| Formula | System | Functional | Remark | A_iso(⁷⁵As) [MHz] | Axial hyperfine interaction parameter b for ⁷⁵As (where A∥ = a + 2b) [MHz] |
|---|---|---|---|---|---|
| zinc-blende GaAs | O_As–Si_Ga complex, charge +1, spin 1/2, about C1 symmetry, nucleus: As with 4 Ga at 2.44 to 2.45 Å, 2.45 Å from the atom with the most spin | PBEsol on HSE06 geometries | this charge is never the stable one; the isotropic part lacks core polarization; in a test radical the isotropic part was over 25% off the all-electron value | 52.8 | 18.3 |